the O interstitial solute at the 22° (10 -9 -1 7)/(5 -11 6 7) asymmetric GB in hcp-Ru (stability rank 55 (of 136 sites, from the most stable down) by ML interatomic potential, 0.84 solute atoms per nm² of area) was studied in GGA-PBEsol (remark: not checked against measurements), where its energy change on moving the solute from its most stable site in bulk Ru to this site (negative if bound) equals -1.53 eV.